Simulation summary

Within r2SCAN+rVV10, bis(ethylcyclopentadienyl)ruthenium adsorbed on a full inhibitor layer of butylsilane (bound by SiH3(nBu) → SiC4H11* + ½ H2; 5.6 per nm²) on clean TiN(100) (1.78 nm² supercell) is found to have a closest approach of the molecule's Ru to any inhibitor H atom of 3.17 angstrom, a precursor Ru height relative to the top of the undisturbed layer (highest heavy atom) of 3.5 angstrom and a total Bader charge of the adsorbed molecule of 0.01 e.